First-principles data

In3P2As (P3m1); DFT-LDA; formation energy: -0.2 eV per atom
BaSrCr2O6 (P63/mmc); PBE+U; formation energy: -2.6 eV per atom
Ag3In5Sn3Sb (Amm2); DFT-LDA; formation energy: 0.0 eV per atom
AlYO3 (R-3c); r²SCAN; formation energy: -3.6 eV per atom; vs lab value: AlYO3 (perovskite, Pnma): formation enthalpy = -1813.4 kJ/mol (298 K)